First-principles data

| crystal | symmetry | case | method | remark | result |
|---|---|---|---|---|---|
| NiCu4 intermetallic | R-3m | - | MACE-MPA-0 (machine-learned potential) | - | lowest optical phonon at the zone centre (negative if imaginary) 67.24 cm⁻¹ |
| B2LaScSe6 | R-3 | on the lattice of LaScB2S6 | SCAN | - | mean electron effective mass 0.88 electron masses |
| BiMnO3 (bismuth manganese trioxide) | Pm-3m | - | rev-vdW-DF2 | - | volume 11.6 Å³ per atom |
| Mo2S7SeW2 | P3m1 | -1% biaxial strain in the (0001) plane | PBE+D3(BJ) | - | mean electron effective mass 0.59 electron masses |
| B2N3Sc | C2/m | - | r2SCAN+rVV10 | doubtful: the cells may differ in a second way, such as a distortion that only some of them made, so their differences needn't come from the stated change | formation energy -1.13 eV per atom |
| Al3NP2 | P3m1 | - | TPSS | doubtful: it includes the strain energy of another functional's geometry | formation energy -0.62 eV per atom |
| Co3NiCu3Zn | P-6m2 | at 6 GPa | PBEsol | - | net magnetic moment 0.62 μB per atom |
| hafnium cadmium phosphide Hf2CdP2 | P4mm | at 10 GPa | r²SCAN | - | calculated band gap 0.00 eV |
| yttrium indium nitride YIn2N3 | P-3m1 | - | PET-OMat-S (machine-learned potential) | - | elastic constant C44 74.38 GPa; Poisson's ratio (Hill average) 0.276; longitudinal speed of sound in a polycrystal 6.096 km/s; transverse speed of sound in a polycrystal 3.393 km/s; elastic Debye temperature 471.4 K |
| tin hydride SnH2 | I4/mmm | - | PBEsol | - | density 5.511 g/cm³; mean distance to the nearest neighbour 2.279 Å; lattice constant a 3.666 Å; lattice constant c 5.414 Å; mean distance from the Sn site to its 8 nearest neighbours 2.279 Å |
| LiMgBi | P4/nmm | - | PET-OMat-S (machine-learned potential) | without LO-TO splitting | highest zone-center phonon frequency 318 cm⁻¹ |
| potassium scandium nickel fluoride KScNiF6 | Imma | - | PBE+U | - | formation energy -3.37 eV per atom |